Calculated properties

Formula & System & Method & Remark & Result \\
\hline
Ge(100)-(2×1) with one OH and one H per dimer, all OH on the same side of the dimer row & reaction O-H* + BCl3 → O-BCl2* + HCl (first ligand exchange), 1.28 nm² surface cell & rev-vdW-DF2//r2SCAN+rVV10 & not checked against measurements & pre-reaction adsorption energy, negative when bound -1.36 eV; net reaction energy including product desorption, from separated reactants to separated products -0.75 eV; pre-desorption reaction energy, from separated reactants to adsorbed products -0.94 eV; desorption energy E_des (gaseous product) 0.19 eV \\
(100) surface of δ-ZnCl2 & ligand transfer Cl* + Al(CH3)3 → CH3* + AlCl(CH3)2, which hands CH3 to a top Zn atom (originally bonded to 4 Cl), 1.82 nm² surface cell & ωB97M-V//r2SCAN+rVV10 & not checked against measurements & binding energy of the reactant on the surface before reaction (negative if bound) -0.53 eV; reaction energy ΔE = E(separated products) − E(separated reactants) 0.44 eV; energy of the adsorbed product state with respect to the separated reactants -0.17 eV; desorption energy of the product molecule 0.61 eV; ΔEr between separated reactants and separated products, surface in its lowest-lying structure found 0.31 eV \\
silanol-terminated SiO2(101) in the α-cristobalite structure, αOH = 4.9 OH/nm² (single silanols only) & reaction O-SiH3* + H2O → O-SiH2(OH)* + H2 (co-reactant's ligand exchange; following O-H* + SiH3(NiPr2) → O-SiH3* + HNiPr2; the grafted Si is bonded to one O of the surface), 1.63 nm² surface cell & ωB97M-V//r2SCAN+rVV10 with a CCSD(T) cluster correction & not checked against measurements & pre-reaction adsorption energy, negative when bound -0.65 eV; net reaction energy including product desorption, from separated reactants to separated products -1.29 eV; pre-desorption reaction energy, from separated reactants to adsorbed products -1.38 eV; desorption energy E_des (gaseous product) 0.09 eV \\
2×1-reconstructed Si(001), otherwise Cl-terminated & reaction GaCl3(g) → GaCl2* + Cl* (dissociative adsorption) at the two atoms of one dimer (bare Si and bare Si), 2.36 nm² surface cell & HSE06-D3(BJ)//r2SCAN+rVV10 with a ωB97M-V cluster correction & not checked against measurements & pre-reaction adsorption energy, negative when bound -1.21 eV; reaction energy ΔE, separated reactants → product -2.52 eV \\
AlN (10-10) surface, NH2:Al = 1:1 and H:N = 1:1 in the top layer, NH2 on Al and H on N & reaction N-H* + MoO2Cl2 → N-MoO2Cl* + HCl (first ligand exchange), 0.93 nm² surface cell & r2SCAN+rVV10 & not checked against measurements & pre-reaction adsorption energy, negative when bound -1.63 eV; net reaction energy including product desorption, from separated reactants to separated products -0.18 eV; best-site reaction energy including product desorption, from separated reactants to separated products (best of the sites found) -0.46 eV; pre-desorption reaction energy, from separated reactants to adsorbed products -1.50 eV; desorption energy E_des (gaseous product) 1.32 eV \\
hydroxylated β-Ga2O3(010) with a terminal-OH coverage of 5.8 per nm² and a bridging-OH coverage of 5.8 per nm² & reaction O-H* + InEt3 → O-InEt2* + C2H6 (first ligand exchange), 1.37 nm² surface cell & HSE06-D3(BJ)//r2SCAN+rVV10 & not checked against measurements & pre-reaction adsorption energy, negative when bound -1.28 eV; net reaction energy including product desorption, from separated reactants to separated products -2.20 eV; best-site reaction energy including product desorption, from separated reactants to separated products (best of the sites found) -2.49 eV; pre-desorption reaction energy, from separated reactants to adsorbed products -2.28 eV; desorption energy E_des (gaseous product) 0.09 eV \\
fluorinated ZnO(10-10) in the wurtzite structure, 11.9×10¹⁴ F/cm² & ligand transfer F* + GeCl4 → Cl* + GeFCl3, which hands Cl to a top Zn atom (originally bonded to 4 F and 1 O), 1.34 nm² surface cell & rev-vdW-DF2//r2SCAN+rVV10 & not checked against measurements; the surface is metastable, as it has a lower form & binding energy of the reactant on the surface before reaction (negative if bound) -0.40 eV; reaction energy ΔE = E(separated products) − E(separated reactants) -0.41 eV; energy of the adsorbed product state with respect to the separated reactants -0.76 eV; desorption energy of the product molecule 0.35 eV \\
clean (10-10)-oriented GaN with a lone indium atom in the closest of the like top-layer sites not bonded to the reaction site & reaction NH3(g) → NH2* + H* (dissociative adsorption; NH2 goes to the Ga atom and H to the N atom) at two bonded surface atoms (bare Ga and bare N), 1.32 nm² surface cell & ωB97M-V//r2SCAN+rVV10 & not checked against measurements; the adsorbed state is at another site & pre-reaction adsorption energy, negative when bound -1.63 eV \\
bare Al(111) surface & etch step HCl(g) → Cl (on 1 Al) + H (on 3 Al) (HCl breaking its H-Cl bond), 1.10 nm² surface cell & r2SCAN+rVV10 & not checked against measurements & binding energy of the reactant on the surface before reaction (negative if bound) -0.18 eV; ΔE_rxn (separated reactants → product) -1.15 eV \\
Si(001)-2x1:Cl containing one Ge atom in the subsurface position right below the reaction site & reaction SiCl2(g) + Cl* → SiCl3* (insertion in a surface bond) at a surface Si atom, 2.36 nm² surface cell & HSE06-D3(BJ)//r2SCAN+rVV10 & not checked against measurements & pre-reaction adsorption energy, negative when bound -0.37 eV; reaction energy ΔE, separated reactants → product -1.75 eV \\
NH2/NH-terminated β-Si3N4(0001) (6.0 and 6.0 nm⁻², respectively) & etch step (*N)2(*NH)Si(NH2) + HF(g) → (*N)2(*NH)SiF + NH3(g) (HF replacing NH2), 1.50 nm² surface cell & r2SCAN+rVV10 & not checked against measurements & binding energy of the reactant on the surface before reaction (negative if bound) -0.80 eV; reaction energy ΔE = E(separated products) − E(separated reactants) -1.04 eV; energy of the adsorbed product state with respect to the separated reactants -1.35 eV; desorption energy of the product molecule 0.31 eV \\
clean monoclinic WO3(001) & reaction MoO2Cl2 → MoO2Cl* + Cl* (dissociative adsorption), 1.08 nm² surface cell & ωB97M-V//r2SCAN+rVV10 & not checked against measurements & pre-reaction adsorption energy, negative when bound -1.13 eV; reaction energy ΔE, separated reactants → product -0.74 eV \\
bare Cu(111) surface & reaction ZnEt2 → ZnEt* + Et* (dissociative adsorption), 0.88 nm² surface cell & RPBE//r2SCAN+rVV10 & not checked against measurements & pre-reaction adsorption energy, negative when bound 0.46 eV; reaction energy ΔE, separated reactants → product 0.12 eV \\
otherwise H-terminated 4H-SiC(0001) & reaction Al(CH3)3(g) → Al(CH3)2* + CH3* (dissociative adsorption) at two neighbouring top atoms (bare Si and bare Si), 0.98 nm² surface cell & HSE06-D3(BJ)//r2SCAN+rVV10 & not checked against measurements; its electronic state is in doubt & pre-reaction adsorption energy, negative when bound -0.65 eV; reaction energy ΔE, separated reactants → product -3.71 eV \\
amorphous Al2O3 slab with an areal density of 7.2 OH per nm² & etch step *Al + *OH + HBr(g) → *Al-Br + H2O(g) (HBr turning OH into H2O), 1.11 nm² surface cell & HSE06-D3(BJ)//r2SCAN+rVV10 & not checked against measurements; one patch of a glass that a learned potential made; the surface is metastable, as it has a lower form & binding energy of the reactant on the surface before reaction (negative if bound) -0.54 eV; energy of the separated products relative to the separated reactants, at the most favourable site found -0.64 eV \\
SnF4 (001) surface & ligand transfer F* + Si(CH3)4 → CH3* + SiF(CH3)3, which hands CH3 to a top Sn atom (originally bonded to 6 F), 1.65 nm² surface cell & r2SCAN+rVV10 & not checked against measurements & binding energy of the reactant on the surface before reaction (negative if bound) -0.32 eV; reaction energy ΔE = E(separated products) − E(separated reactants) -1.53 eV \\
hydroxylated m-HfO2(-111) (2.3 terminal OH nm⁻², 2.3 bridging OH nm⁻²) & reaction O-H* + HfI4 → O-HfI3* + HI (first ligand exchange), 1.31 nm² surface cell & RPBE//r2SCAN+rVV10 & not checked against measurements; other bonds change too & pre-reaction adsorption energy, negative when bound -0.14 eV \\
bare bixbyite In2O3(111) & ligand transfer O* + NbCl5 → O-NbCl4* + Cl*, which hands Cl to a top In atom (originally bonded to 5 O), 1.78 nm² cell & rev-vdW-DF2//r2SCAN+rVV10 & not checked against measurements & binding energy of the reactant on the surface before reaction (negative if bound) -2.36 eV \\
clean (10-10) face of InN & reaction Ga(CH3)3(g) → Ga(CH3)2* + CH3* (dissociative adsorption; Ga(CH3)2 goes to the N atom and CH3 to the In atom) at two bonded surface atoms (bare In and bare N), 1.61 nm² surface cell & RPBE//r2SCAN+rVV10 & not checked against measurements & pre-reaction adsorption energy, negative when bound -0.43 eV; reaction energy ΔE, separated reactants → product -1.30 eV \\